Pnma YCuS2 (100)/Pna21 ZnCl2 (010)
functional: r2SCAN+rVV10
work of separation: 0.80 J/m²
shortest distance across: 2.24 Å
interface dipole: -0.89 eV

R-3m B6As(01-12) on Pm-3m PbTiO3(110)
functional: r2SCAN+rVV10 with HSE06 band edges
valence offset (film less substrate): 1.25 eV
conduction offset (film less substrate): 1.93 eV

Be (0001)/β-silicon nitride-structured Si3N4 (10−10)
functional: r2SCAN+rVV10
spacing: 2.03 Å

interstitial chlorine at the interface of germanium grown on (001)-oriented Si0.25Ge0.75, 1.59 x 10^14 cm^-2
functional: hybrid DFT (HSE06)
remark: another sort of site lies lower; the alloy is an ordered stand-in
segregation energy (from the interior of Si0.25Ge0.75): -0.03 eV
segregation energy (from the interior of Ge): -0.18 eV
partition energy (inside Ge less inside Si0.25Ge0.75): 0.15 eV

junction between KTaO3 and LaAlxGa1−xO3 (x = 0.25), coherently strained to (001)-oriented SrTiO3
functional: a dielectric-dependent hybrid + SOC
remark: this method failed a lab check: barrier for electrons
electron barrier from the first layer into the second: 2.321 eV

NiSi–Ge (111) interface
functional: r2SCAN with HSE06 band edges
electron barrier: 0.58 eV
hole barrier: 0.07 eV

CoAl (110)/polar orthorhombic hafnia-structured HfO2 (110)
functional: r2SCAN+rVV10
spacing: 1.80 Å

C2/c Nb2O5 (001)/P-4m2 InGaP2 (100) [zincblende (110)] heterojunction
functional: r2SCAN+rVV10 with HSE06 band edges
valence offset (film less substrate): -2.88 eV
conduction offset (film less substrate): -0.56 eV

Ca5Au3–InAlAs2 (001) interface
functional: DFT (r2SCAN)
interface energy: -0.96 J/m²

CuPd (110)/β-gallia-structured Ga2O3 (010)
functional: r2SCAN+rVV10
spacing: 2.00 Å

P-4m2 InGaSb2 (001) [zincblende (100)]/F-43m ZnTe (100) heterojunction, fit 2
functional: r2SCAN+rVV10
remark: not checked against measurements
valence offset (film less substrate): 0.47 eV
conduction offset (film less substrate): -1.26 eV

P-421c Pd4Se (001)/Fm-3m MgS (100)
functional: r2SCAN+rVV10
shortest distance across: 2.35 Å
interface dipole: 0.59 eV

F-43m InAs (110)/Pnma SrGd2O4 (001) heterojunction
functional: r2SCAN+rVV10 with HSE06 band edges
remark: 4f levels left out
valence offset (film less substrate): 2.32 eV
conduction offset (film less substrate): -2.48 eV

MoSe2 on Mo0.75W0.25Te2
functional: r2SCAN+rVV10 with HSE06 band edges
remark: this method failed a lab check: barrier for holes
hole barrier from the lower sheet into the upper: 0.554 eV

CrAgP2S6 bilayer
functional: r2SCAN+rVV10
normal stiffness: 47.4 GPa/nm
shear stiffness: 11.9 GPa/nm
gap between the layers' outermost nuclei: 2.844 Å

Nb4N5 on AlGaN2(0001)
functional: r2SCAN with HSE06 band edges
remark: this method failed its lab check
electron barrier: 1.68 eV
hole barrier: 2.50 eV

Pm-3m FeRh (110)/Fd-3m MgAl2O4 (110) contact
functional: r2SCAN+rVV10 with HSE06 band edges
remark: this method failed a lab check: a barrier's change between two metals on one substrate
electron barrier: 3.38 eV
hole barrier: 3.89 eV

PtS2/MoSi2N4 van der Waals heterostructure
functional: r2SCAN+rVV10
binding energy: 17.63 meV/Å²
spacing: 3.312 Å
interface dipole: 0.145 eV

W3V on amorphous Al2O3
functional: DFT (r2SCAN)
remark: a learned potential made the glass; this method failed a lab check: effective work function on HfO₂
effective work function: 3.818 eV

P-62m Pd2Ge (10-10)/P63mc CdS (11-20) contact
functional: r2SCAN+rVV10 with HSE06 band edges
remark: this method failed a lab check: a barrier's change between two metals on one substrate
electron barrier: 0.12 eV
hole barrier: 2.07 eV

Zr3Ir–ZnO (10-10) interface
functional: DFT (r2SCAN)
interface energy: -2.48 J/m²

Fm-3m Co2MnGe (110)/Cmc21 HfGeTe4 (010) contact
functional: r2SCAN+rVV10 with HSE06 band edges
remark: this method failed a lab check: a barrier's change between two metals on one substrate
electron barrier: 0.78 eV
hole barrier: -0.12 eV

I4/mmm Ba2ZrS4 (001)/P42/nmc ZrO2 (001) heterojunction
functional: r2SCAN+rVV10 with HSE06 band edges
valence offset (film less substrate): 2.19 eV
conduction offset (film less substrate): -2.14 eV

P-421c Pd4Se(100) on F-43m ZnS(110)
functional: r2SCAN+rVV10
shortest distance across: 2.34 Å
interface dipole: -0.22 eV